First-principles data

otherwise H-covered 4H-SiC(0001), reaction SiCl4(g) → SiCl3* + Cl* (dissociative adsorption) at two neighbouring top atoms (bare Si and bare Si), 0.98 nm² cell / rev-vdW-DF2//r2SCAN+rVV10 (remark: not checked against measurements; its electronic state is in doubt) / reaction energy with the separated reactants as the zero of energy, to the product: -2.75 eV
reaction Rh(acac)(CO)2* + H* → Rh(CO)2* + Hacac* on Rh(100), Hacac: acetylacetone (enol), acac: acetylacetonate / rev-vdW-DF2 (remark: this method puts whole depositions too far uphill) / reaction energy with each species adsorbed separately: 0.12 eV